Mn5Si2B (I4/mcm) by r2SCAN (remark: the magnetic order is undecided) → net magnetic moment μ 1.05 μB per atom
lanthanum gallium tungsten oxide (LaGaWO6) (#59) by r2SCAN → net magnetic moment μ 0.00 μB per atom
ZnGa2SiAs4 (#82) by r2SCAN → net magnetic moment μ 0.00 μB per atom
zinc iron scandium oxide (Zn2FeScO5) (#186) by r²SCAN+U → net magnetic moment μ 0.00 μB per atom
ordered K0.5Na0.5Bi2VO6 (#1) by r²SCAN+rVV10 → net magnetic moment μ 0.00 μB per atom
copper cadmium oxide (CuCd3O4) (#115) by r²SCAN+U → net magnetic moment μ 0.00 μB per atom
gallium titanium oxide (GaTiO3) (#5) by r²SCAN+U → net magnetic moment μ 0.00 μB per atom
FeSnO(BO3) (#62) by r²SCAN+U+rVV10 → net magnetic moment μ 0.00 μB per atom
Ge2SiO6 (#72) by HSE06 → net magnetic moment μ 0.00 μB per atom
nickel titanium niobium nitride (NiTi2NbN5) (#160) by r2SCAN → net magnetic moment μ 0.00 μB per atom
tin selenide (Sn2Se3) (#62) by r²SCAN+rVV10 → net magnetic moment μ 0.00 μB per atom
NiAuTe (I4/mmm) by r²SCAN+rVV10 → net magnetic moment μ 0.00 μB per atom
calcium manganese oxide (CaMnO3) (#63) by r2SCAN → net magnetic moment μ 0.00 μB per atom
AuHfTiO5 (P21/c) by r²SCAN+U → net magnetic moment μ 0.00 μB per atom
Fe3C4H6S3 (#12) by r2SCAN → net magnetic moment μ 0.00 μB per atom
MoSbO4 (#109) by r²SCAN+U → net magnetic moment μ 0.00 μB per atom